Relaxed structures from a DFT study of Sb on S's site in Zn4SeS3 (P-43m)

They can include metastable forms and reference structures, such as a clean host or a free molecule. Learned potentials proposed many of the starting structures, and made any amorphous part.

A periodic cell (S17SbSe6Zn24, charge +5), relaxed in DD-RSH-CAM:
48
Lattice="-5.4591 -5.4591 5.4591 -5.4591 5.4591 5.4591 -5.4591 0 -10.9182" pbc="T T T"
Zn -7.332 1.079 -6.631
S -8.229 -2.743 -5.556
Se -5.47 0.092 -5.575
S -8.313 2.764 -5.511
Se -10.924 -0.118 -5.398
Zn -9.305 -4.362 -4.418
Zn -6.8 -1.473 -4.316
Zn -9.703 1.518 -4.16
Zn -4.19 1.301 -3.949
S -2.765 0 -2.763
S -5.547 2.711 -2.775
S -8.26 -0.107 -2.728
S -10.991 2.713 -2.728
Sb -9.927 -1.644 -1.693
Zn -12.41 1.382 -1.521
Zn -9.601 4.032 -1.464
Zn -6.759 -1.387 -1.384
Zn -3.883 -1.438 -1.389
Zn -6.864 1.572 -1.288
S -8.297 -2.689 -0.137
Se -10.974 -0.02 -0.034
Se -5.448 0.015 0.006
Se -0.169 0.011 0.016
S -8.296 2.776 -0.009
Zn -9.403 1.324 1.349
Zn -12.403 -1.494 1.37
Zn -1.472 -1.449 1.409
Zn -6.917 4.046 1.392
Zn -4.062 1.523 1.528
Zn -6.855 -1.265 1.582
S -5.582 -2.781 2.685
S -13.711 -0.066 2.663
S -2.88 -0.084 2.672
S -10.959 2.707 2.672
S -5.599 2.685 2.739
S -8.284 -0.012 2.804
Zn -6.948 -4.05 4.037
Zn -4.203 -1.493 3.983
Zn -9.663 -1.426 4.047
Zn -12.321 1.185 3.952
Zn -4.284 4.065 4.035
Zn -6.88 1.336 4.125
S -8.331 -2.78 5.405
Se -10.992 -0.022 5.47
S -8.216 2.656 5.493
Zn -7.323 -1.131 6.548
Zn -9.616 1.401 6.845
S -8.339 -0.028 8.222

A periodic cell (S17SbSe6Zn24, charge +4, net moment 1 μB), relaxed in DD-RSH-CAM with forces of up to 0.12 eV/Å left:
48
Lattice="-5.4591 -5.4591 5.4591 -5.4591 5.4591 5.4591 -5.4591 0 -10.9182" pbc="T T T"
Zn -7.288 1.04 -6.632
S -8.167 -2.77 -5.518
Se -5.468 0.034 -5.525
S -8.261 2.747 -5.512
Zn -9.221 -4.419 -4.38
Zn -6.781 -1.499 -4.171
Zn -9.673 1.5 -4.152
S -8.437 -0.234 -2.887
S -10.979 2.73 -2.753
S -2.808 -0.023 -2.726
Sb -10.351 -1.705 -2.293
Zn -4.095 -1.473 -1.463
Zn -12.338 1.374 -1.495
Zn -9.576 4.067 -1.499
Zn -6.53 1.854 -1.153
Zn -8.031 -0.557 -0.614
Se -10.832 -0.195 -0.246
Se -5.591 -0.083 -0.051
S -8.125 -2.773 0.018
Se -0.101 -0.038 0.047
S -8.278 2.748 -0.039
Zn -12.322 -1.467 1.331
Zn -9.515 -4.091 1.386
Zn -9.445 1.404 1.44
Zn -4.174 1.421 1.43
Zn -6.935 4.087 1.418
Zn -6.802 -1.587 1.619
S -10.869 -2.688 2.626
S -2.876 -0.077 2.647
S -13.581 -0.063 2.705
S -8.186 -0.055 2.694
S -10.936 2.647 2.651
S -5.569 2.711 2.711
S -5.447 -2.892 2.813
Zn -4.124 -1.486 4.037
Zn -9.529 -1.377 4.043
Zn -6.93 1.401 4.047
Zn -4.217 4.049 4.015
Zn -6.939 -4.133 4.082
Zn -12.281 1.361 4.051
S -8.286 -2.801 5.439
Se -10.961 -0.065 5.448
Se -5.494 -0.034 5.407
S -8.275 2.684 5.438
Zn -7.186 -1.197 6.613
Zn -9.575 1.344 6.816
Zn -6.955 3.982 6.837
S -8.276 -0.027 8.215

A periodic cell (S17SbSe6Zn24, charge +3), relaxed in DD-RSH-CAM with forces of up to 0.13 eV/Å left:
48
Lattice="-5.4591 -5.4591 5.4591 -5.4591 5.4591 5.4591 -5.4591 0 -10.9182" pbc="T T T"
Zn -6.92 -1.36 -9.412
Zn -7.225 1.31 -6.784
Zn -9.535 -1.55 -6.68
Se -5.359 0.208 -5.729
S -7.949 -2.741 -5.472
S -8.429 2.711 -5.459
Se -11.022 -5.255 -5.209
Se -10.915 -0.515 -4.809
Zn -9.14 -4.175 -4.17
Zn -6.59 -1.291 -4.238
Zn -9.54 1.363 -3.93
S -7.863 0.136 -2.884
Sb -10.914 -2.243 -2.724
S -2.729 -0.025 -2.736
S -10.919 2.75 -2.738
Zn -12.294 1.366 -1.537
Zn -9.463 4.099 -1.519
Zn -4.052 -1.395 -1.398
Zn -6.685 1.538 -1.438
Zn -8.659 -1.25 -1.321
Se -10.915 -0.499 -0.641
S -8.168 2.749 -0.1
Se -5.493 -0.017 -0.04
S -7.942 -2.842 0.057
Zn -12.303 -1.552 1.209
Zn -9.45 -4.078 1.358
Zn -9.319 1.517 1.426
Zn -6.872 4.066 1.379
Zn -6.777 -1.38 1.45
Zn -4.209 1.346 1.461
S -10.843 -2.684 2.571
S -13.43 -0.089 2.646
S -10.847 2.725 2.623
S -8.193 -0.018 2.718
S -2.947 -0.084 2.805
S -5.53 2.73 2.813
S -5.535 -2.678 2.873
Zn -9.602 -1.386 3.992
Zn -12.166 1.347 3.984
Zn -7.085 1.544 3.986
Zn -6.927 -4.073 4.083
Zn -4.328 4.161 4.224
S -8.43 -2.84 5.392
Se -10.882 -0.019 5.482
S -8.214 2.75 5.545
Zn -7.721 -1.215 6.736
Zn -9.695 1.536 6.888
S -8.51 0.136 8.334

A periodic cell (S17SbSe6Zn24, charge +2, net moment 1 μB), relaxed in DD-RSH-CAM with forces of up to 0.11 eV/Å left:
48
Lattice="-5.4591 -5.4591 5.4591 -5.4591 5.4591 5.4591 -5.4591 0 -10.9182" pbc="T T T"
Zn -6.916 -1.384 -9.45
Zn -9.581 -1.467 -6.771
Zn -7.266 1.268 -6.666
Se -5.4 0.133 -5.6
S -8.067 -2.707 -5.466
S -8.44 2.74 -5.376
Se -10.998 -0.094 -5.346
Se -10.985 -5.3 -5.249
Zn -6.693 -1.342 -4.169
Zn -9.249 -4.088 -4.092
Zn -9.657 1.357 -3.961
S -7.982 0.125 -2.867
S -2.737 -0.01 -2.722
S -10.969 2.744 -2.678
Sb -11.045 -2.414 -2.42
Zn -12.37 1.362 -1.486
Zn -9.505 4.091 -1.472
Zn -4.052 -1.391 -1.386
Zn -6.741 1.491 -1.425
Zn -8.763 -1.287 -1.32
Se -10.967 -0.49 -0.518
S -8.185 2.749 -0.074
Se -5.476 0.006 -0.015
S -7.969 -2.823 0.088
Zn -12.34 -1.526 1.314
Zn -9.475 -4.06 1.398
Zn -6.872 4.069 1.403
Zn -6.778 -1.364 1.473
Zn -4.163 1.414 1.455
Zn -9.299 1.556 1.509
S -10.864 -2.688 2.645
S -13.512 -0.046 2.693
S -8.185 -0.001 2.734
S -10.888 2.72 2.669
S -5.511 -2.731 2.818
S -2.887 -0.054 2.761
S -5.533 2.746 2.794
Zn -9.552 -1.383 4.027
Zn -12.199 1.337 4.035
Zn -6.912 -4.067 4.098
Zn -6.871 1.387 4.133
Zn -4.258 4.145 4.163
S -8.328 -2.778 5.436
Se -10.889 -0.032 5.484
S -8.199 2.75 5.488
Zn -7.328 -1.219 6.74
Zn -9.628 1.509 6.845
S -8.433 0.086 8.25

A periodic cell (S17SbSe6Zn24, charge +1, net moment 2 μB), relaxed in DD-RSH-CAM:
48
Lattice="-5.4591 -5.4591 5.4591 -5.4591 5.4591 5.4591 -5.4591 0 -10.9182" pbc="T T T"
Zn -6.877 -1.394 -9.497
Zn -7.179 1.27 -6.737
S -8.071 -2.704 -5.516
Se -5.434 0.07 -5.546
Se -10.938 -5.39 -5.382
Se -10.953 -0.056 -5.4
S -8.302 2.754 -5.414
Zn -9.193 -4.188 -4.188
Zn -6.77 -1.373 -4.093
Zn -9.572 1.383 -4.016
S -8.081 0.064 -2.789
Sb -10.916 -2.736 -2.738
S -2.728 -0.023 -2.734
S -10.916 2.752 -2.735
Zn -12.262 1.384 -1.453
Zn -4.051 -1.411 -1.402
Zn -6.808 1.454 -1.397
Zn -9.497 4.065 -1.431
Zn -9.17 -1.263 -1.28
Se -10.881 -0.055 -0.067
S -8.083 -2.767 0.044
Se -5.476 -0.02 -0.021
S -8.194 2.734 -0.02
Zn -9.483 -4.073 1.391
Zn -12.26 -1.471 1.352
Zn -6.829 -1.377 1.446
Zn -9.511 1.393 1.372
Zn -4.126 1.391 1.399
Zn -6.864 4.047 1.394
S -10.878 -2.746 2.689
S -13.52 -0.071 2.731
S -2.853 -0.068 2.719
S -8.188 0.016 2.725
S -10.894 2.728 2.699
S -5.497 -2.745 2.762
S -5.481 2.726 2.752
Zn -9.548 -1.376 4.005
Zn -12.249 1.39 4.05
Zn -6.89 -4.072 4.06
Zn -4.115 -1.469 4.099
Zn -6.865 1.391 4.079
Zn -4.145 4.087 4.083
S -8.292 -2.766 5.405
Se -10.901 -0.019 5.471
S -8.18 2.734 5.47
Zn -7.206 -1.266 6.735
Zn -9.569 1.456 6.846
S -8.295 0.068 8.237

A periodic cell (S17SbSe6Zn24, net moment 1 μB), relaxed in DD-RSH-CAM:
48
Lattice="-5.4591 -5.4591 5.4591 -5.4591 5.4591 5.4591 -5.4591 0 -10.9182" pbc="T T T"
Zn -6.852 -1.381 -9.509
Zn -9.525 -1.429 -6.835
Zn -7.073 1.359 -6.719
S -8.069 -2.716 -5.549
Se -5.459 0.02 -5.482
S -8.298 2.751 -5.382
Zn -9.345 -4.116 -4.24
Zn -6.835 -1.395 -4.054
Zn -9.559 1.36 -4.001
S -5.459 2.714 -2.772
Sb -10.873 -2.727 -2.736
S -5.458 -2.715 -2.711
S -8.147 0.012 -2.716
S -2.73 -0.034 -2.738
S -10.913 2.746 -2.735
Zn -12.258 1.359 -1.458
Zn -6.852 -4.064 -1.403
Zn -4.056 -1.399 -1.383
Zn -6.84 1.428 -1.402
Zn -9.512 4.084 -1.428
Zn -9.337 -1.359 -1.218
Se -10.889 0.027 0.028
Se -5.474 -0.007 -0.006
S -8.193 2.748 -0.021
S -8.081 -2.761 0.107
Zn -9.504 -4.08 1.398
Zn -12.296 -1.417 1.37
Zn -9.514 1.447 1.41
Zn -4.075 1.384 1.383
Zn -6.853 4.057 1.379
Zn -6.814 -1.373 1.469
S -13.6 -0.018 2.708
S -8.184 0.036 2.732
S -2.779 -0.023 2.727
S -5.465 2.712 2.703
S -5.454 -2.741 2.764
Zn -6.863 -4.09 4.045
Zn -9.564 -1.373 3.984
Zn -4.084 4.041 4.025
Zn -6.849 1.418 4.073
S -8.295 -2.775 5.341
Se -5.46 5.435 5.426
Se -10.907 -0.002 5.452
Se -5.477 -0.025 5.473
S -8.181 2.74 5.473
Zn -7.087 -1.382 6.698
Zn -9.538 1.426 6.854
S -8.227 0.013 8.177

A periodic cell (S17SbSe6Zn24, charge -1), relaxed in DD-RSH-CAM:
48
Lattice="-5.4591 -5.4591 5.4591 -5.4591 5.4591 5.4591 -5.4591 0 -10.9182" pbc="T T T"
Zn -6.851 -1.386 -9.523
Zn -9.553 -1.445 -6.812
Zn -6.946 1.282 -6.778
S -8.134 -2.756 -5.507
Se -5.469 -0.087 -5.393
S -8.243 2.706 -5.424
Zn -9.428 -4.175 -4.148
Zn -6.895 -1.442 -4.014
Zn -9.544 1.381 -4.033
Sb -10.918 -2.735 -2.735
S -5.475 -2.727 -2.671
S -2.729 -0.016 -2.735
S -8.13 0.064 -2.711
S -10.916 2.742 -2.737
Zn -6.901 -4.073 -1.396
Zn -4.065 -1.383 -1.387
Zn -12.286 1.382 -1.436
Zn -6.818 1.445 -1.397
Zn -9.523 4.07 -1.405
Zn -9.425 -1.312 -1.307
Se -5.457 0.012 0.005
S -8.181 2.742 0.001
S -8.126 -2.723 0.072
Se -10.903 0.064 0.052
Zn -12.282 -1.446 1.346
Zn -9.511 -4.085 1.369
Zn -6.836 -1.371 1.442
Zn -4.017 1.385 1.386
Zn -9.531 1.458 1.427
Zn -6.848 4.076 1.38
S -10.883 -2.737 2.696
S -13.581 -0.087 2.717
S -2.795 -0.086 2.732
S -8.189 0.044 2.724
S -5.44 2.728 2.664
S -5.49 -2.738 2.755
Zn -9.538 -1.371 4.012
Zn -6.846 1.457 4.024
Zn -6.864 -4.087 4.08
S -8.247 -2.726 5.378
Se -10.921 0.014 5.443
Se -5.472 0.067 5.398
Se -5.444 5.376 5.386
S -8.193 2.74 5.451
Zn -6.951 -1.31 6.757
Zn -9.558 1.443 6.848
S -8.242 0.066 8.163
Zn -9.482 -1.441 9.463

A periodic cell (S17SbSe6Zn24, net moment 1 μB), relaxed in DD-RSH-CAM:
48
Lattice="-5.4591 -5.4591 5.4591 -5.4591 5.4591 5.4591 -5.4591 0 -10.9182" pbc="T T T"
Zn -9.537 -1.455 -6.824
Zn -7.1 1.326 -6.777
S -8.086 -2.727 -5.523
Se -5.457 0.038 -5.516
Se -10.93 -0.051 -5.411
S -8.272 2.743 -5.41
Zn -9.363 -4.167 -4.216
Zn -6.833 -1.382 -4.069
Zn -12.31 4.061 -4.058
Zn -9.543 1.375 -4.009
Sb -10.839 -2.728 -2.735
S -5.459 -2.7 -2.714
S -8.119 0.046 -2.729
S -2.731 -0.025 -2.744
S -10.907 2.745 -2.736
Zn -6.858 -4.056 -1.415
Zn -4.052 -1.395 -1.387
Zn -12.256 1.374 -1.44
Zn -6.824 1.444 -1.4
Zn -9.499 4.078 -1.431
Zn -9.351 -1.302 -1.253
Se -5.474 -0.009 -0.01
Se -10.882 0.05 0.043
S -8.185 2.749 -0.012
S -8.097 -2.74 0.074
Zn -9.494 -4.072 1.38
Zn -12.269 -1.432 1.358
Zn -4.08 1.375 1.379
Zn -9.506 1.457 1.426
Zn -6.847 4.058 1.388
Zn -6.828 -1.374 1.454
S -10.891 -2.744 2.69
S -2.806 -0.062 2.712
S -13.574 -0.049 2.702
S -8.179 0.035 2.739
S -5.468 2.694 2.706
S -5.475 -2.739 2.76
Zn -9.552 -1.371 3.999
Zn -4.087 4.026 4.021
Zn -6.867 -4.09 4.052
Zn -6.841 1.395 4.089
S -8.28 -2.769 5.37
Se -5.466 5.411 5.413
Se -10.912 0.004 5.45
S -8.185 2.728 5.466
Zn -7.116 -1.357 6.754
Zn -9.552 1.434 6.854
S -8.248 0.039 8.202

A periodic cell (S17SbSe6Zn24, charge +3, net moment 2 μB), relaxed in DD-RSH-CAM with forces of up to 0.17 eV/Å left:
48
Lattice="-5.4591 -5.4591 5.4591 -5.4591 5.4591 5.4591 -5.4591 0 -10.9182" pbc="T T T"
Zn -6.857 -1.409 -9.47
Zn -9.488 -1.527 -6.878
Zn -7.188 1.112 -6.579
S -8.031 -2.705 -5.491
Se -5.363 0.054 -5.545
S -8.262 2.757 -5.463
Se -10.856 -0.321 -5.12
Zn -9.121 -4.369 -4.358
Zn -6.668 -1.39 -4.075
Zn -9.461 1.442 -3.958
Sb -10.681 -2.178 -3.272
S -8.034 0.031 -2.784
S -5.448 2.683 -2.786
S -2.722 -0.039 -2.722
S -10.886 2.747 -2.742
Zn -12.212 1.389 -1.459
Zn -4.036 -1.407 -1.375
Zn -6.778 1.448 -1.359
Zn -9.46 4.029 -1.42
Zn -9.084 -1.114 -1.102
S -8.099 -2.797 0.028
Se -10.911 -0.046 -0.031
Se -5.475 -0.05 -0.006
S -8.178 2.705 -0.004
Se -0.07 0.053 0.068
Zn -9.467 -4.076 1.421
Zn -12.271 -1.471 1.382
Zn -6.839 -1.402 1.424
Zn -9.509 1.386 1.381
Zn -4.163 1.351 1.418
Zn -6.872 4.043 1.394
S -13.543 -0.055 2.743
S -8.205 -0.041 2.738
S -2.812 -0.039 2.729
S -10.846 2.711 2.734
S -5.523 -2.711 2.793
S -5.495 2.686 2.775
Zn -7.082 1.532 3.937
Zn -6.898 -4.081 4.038
Zn -9.624 -1.408 3.981
Zn -12.232 1.392 4.043
Zn -4.201 4.059 4.105
S -8.353 -2.826 5.384
Se -10.901 -0.028 5.485
S -8.189 2.709 5.541
Zn -7.687 -1.023 6.5
Zn -9.647 1.475 6.885
S -8.347 0.098 8.314

A periodic cell (S17SbSe6Zn24, charge +2, net moment 3 μB), relaxed in DD-RSH-CAM:
48
Lattice="-5.4591 -5.4591 5.4591 -5.4591 5.4591 5.4591 -5.4591 0 -10.9182" pbc="T T T"
Zn -7.196 1.104 -6.577
S -8.125 -2.695 -5.493
Se -10.9 0.007 -5.462
Se -5.407 0.013 -5.476
S -8.251 2.763 -5.436
Zn -9.175 -4.357 -4.351
Zn -6.784 -1.412 -4.048
Zn -9.557 1.416 -4.015
S -8.116 0.045 -2.782
Sb -10.917 -2.718 -2.736
S -2.729 -0.019 -2.735
S -10.917 2.756 -2.736
Zn -12.274 1.417 -1.451
Zn -6.789 -4.057 -1.404
Zn -4.039 -1.406 -1.392
Zn -6.804 1.437 -1.387
Zn -9.497 4.037 -1.416
Zn -9.158 -1.104 -1.12
S -8.124 -2.762 0.023
Se -10.934 0.004 -0.004
Se -5.463 -0.025 -0.015
Se -0.047 0.012 0.007
S -8.191 2.718 -0.021
Zn -9.484 -4.059 1.421
Zn -12.267 -1.461 1.402
Zn -6.826 -1.384 1.434
Zn -9.495 1.413 1.409
Zn -4.126 1.402 1.394
Zn -6.876 4.053 1.385
S -10.888 -2.747 2.708
S -5.486 -2.748 2.744
S -8.188 -0.008 2.724
S -2.805 -0.039 2.702
S -10.889 2.728 2.728
S -5.486 2.726 2.723
S -13.569 -0.041 2.75
Zn -6.891 -4.061 4.03
Zn -4.109 -1.459 4.049
Zn -9.55 -1.383 4.017
Zn -6.881 1.412 4.042
Zn -4.131 4.047 4.037
S -8.25 -2.762 5.426
Se -10.914 -0.025 5.465
S -8.182 2.717 5.472
Zn -7.219 -1.101 6.569
Zn -9.572 1.437 6.836
Zn -6.878 4.039 6.867
S -8.257 0.049 8.232

A periodic cell (S17SbSe6Zn24, charge +4, atomic moments summing to 0.5 μB), relaxed in r2SCAN with forces of up to 0.11 eV/Å left:
48
Lattice="-5.4591 -5.4591 5.4591 -5.4591 5.4591 5.4591 -5.4591 0 -10.9182" pbc="T T T"
Se -5.454 0.008 -10.874
Zn -6.799 -1.391 -9.416
Zn -9.513 -1.482 -6.806
Zn -9.588 3.931 -6.749
Zn -7.18 1.018 -6.509
Se -5.363 -0.039 -5.483
S -8.107 -2.718 -5.422
S -8.208 2.677 -5.384
Se -10.98 -0.188 -5.229
Zn -9.066 -4.45 -4.335
Zn -6.712 -1.419 -4.011
Zn -9.499 1.376 -3.949
Sb -11.463 -1.734 -3.134
S -5.459 2.601 -2.798
S -8.081 -0.01 -2.748
S -2.664 -0.021 -2.743
S -10.861 2.733 -2.704
S -13.396 -0.246 -2.56
Zn -6.765 -4.028 -1.434
Zn -4.002 -1.364 -1.428
Zn -6.79 1.371 -1.355
Zn -9.433 3.99 -1.377
Zn -12.151 1.493 -1.307
Zn -9.201 -1.168 -1.164
S -8.11 -2.786 0.005
Se -5.417 -0.053 0.009
S -8.1 2.703 0.02
Se -10.878 -0.022 0.073
Zn -9.445 -4.111 1.385
Zn -12.257 -1.483 1.432
Zn -6.84 -1.389 1.393
Zn -9.434 1.421 1.418
Zn -4.096 1.361 1.42
Zn -6.823 3.986 1.472
S -8.174 -0.049 2.743
S -5.502 -2.701 2.813
S -13.515 -0.076 2.805
S -2.793 -0.061 2.76
S -5.448 2.635 2.813
S -10.815 2.709 2.751
Zn -9.56 -1.545 3.847
Zn -6.964 1.412 4.026
Zn -6.864 -4.094 4.054
S -8.269 -2.79 5.416
Se -10.8 -0.076 5.507
S -8.111 2.77 5.493
Zn -8.356 -0.608 6.116
Zn -9.818 1.827 6.613

A periodic cell (S17SbSe6Zn24, charge +2, atomic moments summing to 0.6 μB), relaxed in r2SCAN:
48
Lattice="-5.4591 -5.4591 5.4591 -5.4591 5.4591 5.4591 -5.4591 0 -10.9182" pbc="T T T"
Zn -6.874 -1.381 -9.454
Zn -9.502 -1.522 -6.782
Zn -7.119 1.352 -6.8
Se -5.398 0.136 -5.63
S -7.965 -2.729 -5.54
Se -10.975 -5.368 -5.354
S -8.293 2.739 -5.447
Se -10.848 -0.489 -4.956
Zn -9.157 -4.178 -4.24
Zn -6.691 -1.335 -4.142
Zn -9.472 1.354 -3.976
Sb -10.796 -2.448 -3.011
S -7.957 0.084 -2.773
S -10.871 2.736 -2.777
S -2.725 0.003 -2.744
Zn -12.198 1.369 -1.492
Zn -9.47 4.073 -1.46
Zn -4.049 -1.373 -1.414
Zn -6.747 1.5 -1.382
Zn -9.096 -1.224 -1.294
Se -10.849 -0.07 -0.101
S -8.058 -2.756 0.015
Se -5.475 -0.021 -0.012
S -8.167 2.756 -0.032
Zn -12.261 -1.451 1.325
Zn -9.494 1.399 1.324
Zn -9.467 -4.045 1.364
Zn -6.819 -1.38 1.432
Zn -4.161 1.346 1.424
Zn -6.865 4.087 1.379
S -10.871 -2.72 2.655
S -13.515 -0.045 2.697
S -8.188 0.006 2.724
S -10.842 2.744 2.668
S -5.506 -2.701 2.8
S -2.85 -0.04 2.769
S -5.49 2.725 2.774
Zn -7.099 1.592 3.92
Zn -9.587 -1.36 3.996
Zn -12.225 1.416 4.003
Zn -6.898 -4.06 4.062
Zn -4.197 4.094 4.147
S -8.385 -2.809 5.38
Se -10.904 0.015 5.46
S -8.204 2.754 5.518
Zn -7.546 -1.315 6.793
Zn -9.622 1.477 6.877
S -8.368 0.103 8.299
